{"compound": "low-density amorphous InGaZnO4 (5.24 g/cm³)", "system": "O atom (bonded to 1 In, 1 Ga and 1 Zn; 3.48 Å from the defect) at an O vacancy holding one H (charge +1; as H on metal; the missing O was bonded to 2 Ga and 2 Zn; nearest metals Ga at 1.8 Å, Ga at 1.9 Å, Zn at 2.6 Å, Zn at 3.3 Å and Zn at 3.6 Å)", "method": "r2SCAN", "remark": "such values missed their lab check; a learned potential made the glass", "¹⁷O quadrupolar coupling constant C_Q [MHz]": 4.95, "quadrupolar asymmetry parameter η_Q": 0.27}